Simulation summary

Q: What does r2SCAN+rVV10 give for a lone Ta adatom at a square-microfaceted A step on Al(111) (remark: this method missed its lab check on metal adatoms; one such structure, met by chance)?
A: The adsorption energy from the free atom, once it has entered or rearranged the surface is -8.700 eV.